{"compound": "bare W(110)", "system": "reaction Ta(NMe2)5 → Ta(NMe2)4* + NMe2* (Ta(NMe2)5 = pentakis(dimethylamido)tantalum) at a full inhibitor layer of acetylacetone (enol) (bound by Hacac → C5H7O2* + ½ H2; 2.7 per nm²), 1.48 nm² cell", "method": "optB88-vdW//r2SCAN+rVV10", "remark": "not checked against measurements; from a constrained structure, not a true saddle", "transition-state energy relative to the separated reactants [eV]": 4.22, "activation barrier relative to the adsorbed state [eV]": 5.21, "change in transition-state energy due to the inhibitor (inhibited − uninhibited, most favorable site on each) [eV]": 6.17}
{"compound": "gas-phase dissociative electron attachment e⁻ + ZrCpBr → ZrBr⁻ + Cp", "method": "r2SCAN-D4//ωB97X-D3(BJ)", "remark": "not checked against measurements", "thermochemical threshold at 0 K [eV]": 3.82}
{"compound": "amorphous SiC:H with a hydrogen content of 42 at.% (simulation cell Si40C44H60)", "system": "reaction Si-Si + H2 → Si-H + H-Si of one molecule with one Si-Si bond, at one 2.41 Å bond picked as typical, with the attacked Si bonded to 3 C and 1 Si, and the leaving Si to 3 C and 1 Si at angles of 100°, 104° and 118° to the bond", "method": "PBE0-D3(BJ) on r2SCAN+rVV10 geometries", "remark": "the glass is a bond-switching model; the highest of 4 saddles; the search may have missed a lower form", "calculated Eg(Γ) at the transition state [eV]": 3.16}
{"compound": "amorphous phase of In-Ga-Zn-O with 2:1:2 cation stoichiometry", "system": "O atom (bonded to 2 In, 1 Ga and 1 Zn; 2.90 Å from the defect) at an O vacancy holding two H (charge +2; as one H on metal and a hydroxyl; the missing O was bonded to 2 In, 1 Ga and 1 Zn; nearest metals Zn at 1.9 Å, In at 2.2 Å, Ga at 2.4 Å, In at 2.6 Å and Zn at 3.2 Å)", "method": "LAK on r2SCAN geometries", "remark": "such values missed their lab check; a learned potential made the glass", "¹⁷O quadrupolar coupling constant C_Q [MHz]": -1.88}
{"compound": "interstitial La solute atom in hydrogenated amorphous silicon carbonitride SiCN:H (39% H)", "system": "averaged over the lowest-energy site in each cell", "method": "DD-PBE0 on r2SCAN geometries", "remark": "not checked against measurements; the glass is a bond-switching model", "transition level (+1/+3) above Ev [eV]": 1.62, "donor level (0/+1) above Ev [eV]": 3.89}
{"compound": "electron-impact fragmentation of VBr4 gas into the cation VBr3⁺ and the atomic anion Br⁻", "method": "ωB97M-V//ωB97X-D3(BJ)", "remark": "not checked against measurements", "thermochemical threshold at 0 K [eV]": 8.08}
{"compound": "the gas-phase dissociative electron attachment e⁻ + Hthd → (CH3)2CC(OH)CHC(O)C(CH3)3 + CH3⁻", "system": "parent molecule: 2,2,6,6-tetramethyl-3,5-heptanedione (enol)", "method": "B2GP-PLYP-D3(BJ)//ωB97X-D3(BJ)", "remark": "not checked against measurements", "thermochemical threshold at 0 K [eV]": 3.15}
{"compound": "cleavage of the As(SH)–SH bond in gas-phase As(SH)2", "method": "PBE0-D3(BJ)//ωB97X-D3(BJ)", "remark": "not checked against measurements", "bond dissociation energy at 0 K [eV]": 2.59}
{"compound": "β-Si3N4(0001) with 6.0 OH/nm² and 6.0 NH/nm²", "system": "reaction Ru(acac)2(CO)2 → Ru(acac)2(CO)* + CO (Ru(acac)2(CO)2 = bis(acetylacetonato)dicarbonylruthenium), surface cell area 1.50 nm², p = 10 Pa", "method": "transition-state theory on optB88-vdW//r2SCAN+rVV10", "remark": "r2SCAN+rVV10 missed its lab check on sticking probabilities; a lower path may exist; the saddle may be that of another motion; the slab has a lower form; with estimated vibrations", "log₁₀ of the net reaction rate per surface site (s⁻¹) at 150 °C, side reactions ignored": -14.5, "log₁₀ of the net reaction rate per surface site (s⁻¹) at 250 °C, side reactions ignored": -12.2, "log₁₀ of the net reaction rate per surface site (s⁻¹) at 350 °C, side reactions ignored": -10.7, "log₁₀ of the net reaction rate per surface site (s⁻¹) at 450 °C, side reactions ignored": -9.5}
{"compound": "Mg(EtCp)2 adsorbed on bare Cu(111)", "system": "molecularly adsorbed at 0.67 per nm²", "method": "r2SCAN+rVV10", "remark": "at best metastable, as a reacted form is lower in r2SCAN+rVV10", "deformation energy of the substrate [eV]": 0.04, "E_def(adsorbate) [eV]": 0.16, "interaction term of the adsorption energy, with adsorbate and surface in their deformed geometries [eV]": -1.43, "non-local dispersion part of the adsorption energy [eV]": -0.77}
{"compound": "amorphous phase of In-Ga-Zn-O with 4:1:1 cation stoichiometry", "system": "In atom (bonded to 5 O; to 6 O without the defect; 2.28 Å from the defect) at an O vacancy (charge +2; the missing O was bonded to 4 In; nearest metals In at 2.3 Å, In at 2.3 Å, In at 2.5 Å, In at 2.6 Å and Ga at 3.7 Å)", "method": "DFT-r2SCAN", "remark": "not checked against measurements; a learned potential made the glass; without the cell's charged background, about 0.2 eV higher per unit of positive charge; with the core hole its sign may differ", "initial-state ΔBE(In 1s) vs. the In mean in the defect-free film [eV]": 0.52, "initial-state ΔBE(In 1s) vs. the same atom without the defect [eV]": 0.67}
{"compound": "native oxide of molybdenum, modeled as amorphous MoO3 with 4.1 OH per nm²", "system": "reaction O-[C6H11]* + MoCl5 → O-MoCl4* + [C6H11]Cl at a full inhibitor layer of 3-hexyne (bound by hexyne + H* → C6H11*; 2.7 per nm²), less one molecule per cell,, surface cell area 1.46 nm², p = 10 Pa", "method": "transition-state theory on r2SCAN+rVV10", "remark": "not checked against measurements; a structure isn't fully relaxed; from a constrained structure, not a true saddle; one patch of a glass that a learned potential made; with estimated vibrations", "log₁₀ of the net reaction rate per surface site (s⁻¹) at 250 °C, side reactions ignored": -14.2, "log₁₀ of the net reaction rate per surface site (s⁻¹) at 400 °C, side reactions ignored": -11.4, "log₁₀ of the net reaction rate per surface site (s⁻¹) at 550 °C, side reactions ignored": -9.6}
{"compound": "amorphous phase of In-Ga-Zn-O with 2:2:1 cation stoichiometry", "system": "Zn atom (bonded to 4 O at 1.89 to 1.98 Å), defect-free, melt-quenched sample 1", "method": "r2SCAN with semicore states", "remark": "such values missed their lab check; a learned potential made the glass", "⁶⁷Zn NQCC (C_Q) [MHz]": 10.4}
{"compound": "α-cristobalite SiO2(101) with 4.9 single silanols per nm²", "system": "etch step (*CH2)(*O)2SiF + HF(g) + H2O(g) → (*CH2)(*O)SiF2 + *OH + H2O(g) (HF breaking the Si-O back bond, with H2O as the proton's relay; CH2 in place of one of the site's O neighbours), 1.63 nm² cell", "method": "HSE06-D3(BJ)//r2SCAN+rVV10 with a CCSD(T) cluster correction", "remark": "not checked against measurements", "energy change on co-adsorbing the two unreacted molecules (negative means bound) [eV]": -1.18, "reaction energy ΔEr (free reactants → free products) [eV]": 0.28, "adsorbed product complex energy with respect to the isolated reactants [eV]": -0.18}
{"compound": "polar orthorhombic (Pca21) ZrO2 with Zn on 3.12% of the cation sites and compensating vacancies on 1.56% of the O sites", "system": "(111) film at -2% biaxial strain, one quasi-random Zr31ZnO63 cell", "method": "DFT (LDA)", "remark": "not checked against measurements", "unit-cell edge length a [Å]": 5.167, "unit-cell dimension along the b axis [Å]": 4.984, "c [Å]": 5.009}
{"compound": "Si", "system": "pair made of an oxygen interstitial defect and arsenic at a substitutional site, charge +1, Cs symmetry, local vibrational mode: the highest of 2, an asymmetric Si-O-Si stretch", "method": "HSE06 at r2SCAN's lattice", "harmonic wavenumber for a supercell of 64 lattice sites with single-k-point sampling [cm⁻¹]": 1148}
{"compound": "shorted metal-ferroelectric-metal structure of Pca2_1 Hf0.5Zr0.5O2(001) with Mo(110) as top and bottom electrodes", "system": "8 cation planes thick, ordered alloy, bcc Mo strained to fit the film, abrupt single-domain model, polarization counted from cubic fluorite, with Nb in place of all the outermost cations and 1/2 O added for each outermost cation at its top interface, polarized away from the top interface", "method": "r2SCAN+rVV10", "remark": "not checked against measurements", "out-of-plane zero-field polarization of the structure at the film center, relative to cubic fluorite [μC/cm2]": 48.6, "dielectric displacement at the film centre [μC/cm2]": 47.0, "out-of-plane lattice strain in the center of the film relative to bulk under the same in-plane strain [%]": 0.1, "mean out-of-plane polar cation–anion off-centring in the bulk material [Å]": 0.29}
{"compound": "OH-terminated amorphous Al2O3 (7.2 OH nm⁻²)", "system": "reaction [C3H7O]* + Mo(CO)6 → [C3H7O]Mo(CO)5* + CO at a full inhibitor layer of isopropanol (bound by iPrOH + OH* → C3H7O* + H2O; 3.6 per nm²), less one molecule per cell,, surface cell area 1.11 nm², p = 10 Pa", "method": "transition-state theory on rev-vdW-DF2//r2SCAN+rVV10", "remark": "not checked against measurements; one patch of a glass that a learned potential made; the slab has a lower form; with estimated vibrations", "activation energy of the reaction from the adsorbed state, from the local Arrhenius slope at 250 °C [eV]": 1.38, "log10 of the rate constant from the adsorbed state in s⁻¹ at 250 °C": -0.9, "log10(k_−1/s⁻¹) for the reverse step at 250 °C": 9.0, "log10 of the reactive sticking coefficient at 250 °C": -13.7}
{"compound": "wurtzite GaN co-doped with Mg (25% of cation sites) and Ge (25% of cation sites)", "system": "fully relaxed Ga24Mg12Ge12N48 supercell, one special quasi-random structure", "method": "r2SCAN+rVV10", "average Bader charge per Ga atom [e]": 1.66, "average Bader charge per Mg atom [e]": 1.70, "average Bader charge per Ge atom [e]": 2.05, "average Bader charge per N atom [e]": -1.77}
{"compound": "wurtzite BeO", "space_group": "P63mc", "system": "Zn on Be's site, charge -2", "method": "HSE06 (partly with r2SCAN force constants) + T-matrix", "remark": "not checked against measurements; the defect's scattering is probably a little low; a weak resonance can come from the cell's size", "resonant frequency of phonon–defect scattering [THz]": 4.1}
{"compound": "OsAl", "space_group": "#221", "system": "hydrogen interstitial defect, most favorable position, H surrounded by 2 Os and 2 Al atoms, with respect to H in gaseous H2", "method": "PBEsol on rescaled r2SCAN geometries", "remark": "not checked against measurements", "heat of solution without zero-point correction [eV]": 0.44, "energy of solution corrected for zero-point vibrations using r2SCAN frequencies [eV]": 0.56}
{"compound": "HfZrO4", "space_group": "Pc", "system": "C on O's site next to Mg on Hf's site, polar orthorhombic phase, Hf and Zr in alternate (001) planes, charge +2, on the O site with 2 Hf at 2.04 to 2.13 Å and 1 Zr at 2.17 Å", "method": "DFT-r2SCAN", "remark": "such values missed their lab check, which had only other elements", "Hf 4f binding energy shift relative to defect-free bulk in the initial-state approximation (single atom 2.9 Å from the defect centre) [eV]": 0.11, "Zr 3d binding energy shift relative to defect-free bulk in the initial-state approximation (single atom 3.1 Å from the defect centre) [eV]": 0.32, "Zr 3d binding energy shift relative to defect-free bulk in the initial-state approximation (single atom 3.7 Å from the defect centre) [eV]": 0.67}
{"compound": "loss of one H atom from adsorbed SiH3CH3 to the surface, forming SiH2CH3* and H*, on Si-terminated CoSi2(111)", "method": "harmonic transition-state theory on RPBE//rev-vdW-DF2", "log10 of the reverse reaction rate per site in s⁻¹ at unit coverages and 300 °C": 2.2, "log10 of the reaction probability per incident gas molecule at 300 °C": -8.8}
{"compound": "GaN", "system": "pair made of zinc substituting for gallium and boron substituting for gallium, charge -1, C1 symmetry, local vibrational mode: the highest of 8", "method": "DFT-r2SCAN", "fraction of the mode's kinetic energy localized on the defect's B atom": 0.49, "squared amplitude of the normalised mass-weighted eigenvector on one N atom at a distance of 1.60 Å from the defect B": 0.14, "squared amplitude of the normalised mass-weighted eigenvector on one N atom at a distance of 1.70 Å from the defect B": 0.07, "squared amplitude of the normalised mass-weighted eigenvector on one N atom at a distance of 1.67 Å from the defect B": 0.07, "squared amplitude of the normalised mass-weighted eigenvector on one N atom at a distance of 1.68 Å from the defect B": 0.06, "angle of the mode eigenvector to the crystallographic c axis at the defect's boron atom [°]": 70}
{"compound": "polar orthorhombic Hf0.5Zr0.5O2 with Ge substituting for 18.8% of the cations", "system": "fully relaxed Hf13Zr13Ge6O64 supercell, one special quasi-random structure", "method": "HSE06 on r2SCAN+rVV10 geometries", "remark": "not checked against measurements; the polar phase is strongly distorted", "calculated bandgap (counting any defect levels) [eV]": 5.18}
{"compound": "HfO2 (Pbcn, SG 60)", "system": "in-plane lattice fixed to the polar phase's (111) plane at +2% biaxial strain, most stable orientation of this phase", "method": "r2SCAN+rVV10", "effective coordination of Hf atoms": 5.8, "mean bond length around Hf [Å]": 2.085, "effective coordination of O atoms": 2.9, "mean bond length around O [Å]": 2.085}
{"compound": "amorphous In-Ga-Zn oxide (In:Ga:Zn = 10:1:1)", "system": "O atom (bonded to 4 In; 2.99 Å from the defect) at an O vacancy holding two H (charge 0; as two H on metals; the missing O was bonded to 3 In and 1 Zn; nearest metals In at 2.1 Å, In at 2.2 Å, Zn at 2.3 Å, In at 3.1 Å and In at 3.2 Å)", "method": "DFT-r2SCAN", "remark": "not checked against measurements; a learned potential made the glass; with the core hole its sign may differ", "initial-state ΔBE(O 1s) vs. the O mean in the defect-free film [eV]": -0.13, "initial-state ΔBE(O 1s) vs. the same atom without the defect [eV]": -0.02}
{"compound": "amorphous ternary oxide containing indium and zinc in a mole ratio of 1 to 1", "system": "36 In atoms, defect-free, melt-quenched sample 1", "method": "DFT-r2SCAN", "remark": "not checked against measurements; a learned potential made the glass", "mean initial-state ΔEB(In 1s) for the 16 sites with In–O coordination number 5 (zero at the mean of all In sites) [eV]": 0.05, "mean initial-state ΔEB(In 1s) for the 18 sites with In–O coordination number 6 (zero at the mean of all In sites) [eV]": -0.08}
{"compound": "MgO", "system": "sulfur substituting for oxygen, net spin moment: 0 μB for charge +4, 1 μB for charge +3", "method": "DFT-HSE06", "remark": "one charge is never the lowest (negative U); an unsure charge correction; the carrier changes its orbital on the way; one vibration describes it poorly; such barriers missed their lab check, and real ones can be far lower", "height of the crossing point above the initial-state minimum in the configuration coordinate diagram, hole capture at q = +3 [eV]": 0.71}
{"compound": "amorphous phase of In-Ga-Zn-O with 2:1:3 cation stoichiometry", "system": "O atom (bonded to 1 In and 2 Zn; 3.97 Å from the defect) at interstitial H (charge -1; as H on metal; nearest metals Ga at 1.7 Å, Zn at 2.0 Å, Zn at 2.4 Å, Zn at 2.8 Å and Zn at 3.2 Å)", "method": "DFT-r2SCAN", "remark": "not checked against measurements; a learned potential made the glass; usually not the lowest form at this charge; without the cell's charged background, about 0.2 eV higher per unit of positive charge; with the core hole its sign may differ", "initial-state ΔBE(O 1s) vs. the O mean in the defect-free film [eV]": 0.07, "initial-state ΔBE(O 1s) vs. the same atom without the defect [eV]": 0.16}
{"compound": "Mo", "space_group": "Im-3m", "system": "in shear on (112) along [-1-11], other stresses relaxed", "method": "RPBE", "remark": "not checked against measurements", "γ_eng at τ_peak [%]": 17.5}
{"compound": "the gas-phase dissociative ionization e⁻ + MoF5(OH) → MoF4(OH)⁺ + F + 2 e⁻", "method": "r2SCAN-D4//ωB97X-D3(BJ)", "remark": "not checked against measurements; a structure keeps a stray imaginary mode", "thermochemical threshold at 0 K [eV]": 13.11}